DFT results

compound & case & theory & remark & kB T² d ln k/dT for the reaction from the adsorbed state at 250 °C [eV] & log10 of the forward rate constant from the adsorbed state (s⁻¹) at 250 °C & log10 of the rate constant of the reverse reaction in s⁻¹ at 250 °C & base-10 logarithm of the reactive sticking coefficient, 250 °C \\
\hline
amorphous HfO2 with 6.7 OH per nm² & reaction OH* + BuCCH → C6H9* + H2O (BuCCH = 1-hexyne), 1.19 nm² cell, gas at 10 Pa & transition-state theory on optB88-vdW//r2SCAN+rVV10 & r2SCAN+rVV10 missed its lab check on sticking probabilities; one patch of a glass that a learned potential made & 1.02 & 2.5 & 10.8 & -6.8 \\